Computed values

Formula  Space group  Method  E_form [eV atom⁻¹]
Fe₃Br₅F₂  P2/m  r²SCAN+U+rVV10  -1.26
NiLi₃H₅  P4/mmm  DFT-r2SCAN  -0.35
FeMgS₂  R3̄m  DFT-r2SCAN  -1.00
ZnLa₂Na₂O₅  P3m1  DFT-HSE06  -2.39